According to ωB97M(2)//PBE0-D3(BJ), the gas-phase reaction [Zn(OtBu)2]2 → 2 Zn(OtBu)2 (remark: not checked against measurements) has a dissociation enthalpy at 298 K of 177.3 kJ/mol.
According to r2SCAN-D4//PBE0-D3(BJ), the gas-phase reaction Al2H2(CH3)4 → 2 AlH(CH3)2 (remark: not checked against measurements) has an enthalpy of dissociation at 298 K of 154.8 kJ/mol.